r2SCAN+SOC run on 3R-silver cobalt oxide finished: SOC-induced valence-band spin splitting = 0.00 meV, valence-band spin-splitting coefficient α = 0.00 eV Å, CB spin splitting = 0.00 meV, conduction-band spin-splitting constant α = 0.00 eV Å
r2SCAN run on Ta3Ru4Zn (P4/mmm) finished: principal EFG component V_zz at the Ru site = 1.21 ×10²¹ V/m², EFG asymmetry parameter η at the Ru site = 0.37, magnitude of the Ru quadrupole coupling constant = 13.5 MHz, highest pure quadrupole resonance frequency of ruthenium = 3.95 MHz, principal EFG component V_zz at the Zn site = 0.25 ×10²¹ V/m², EFG asymmetry parameter η at the Zn site = 0.00
r2SCAN shifted to the HSE06 gap run on TbYO2Te (P21/m) finished: n(589 nm) for E ⊥ bc = 2.41, b-axis refractive index at 589 nm = 2.47, refractive index n_c at 589 nm = 2.58
r2SCAN run on Sc₁₁Mg₉Pt₄ (Cmmm) finished: ΔE_f = -0.53 eV per atom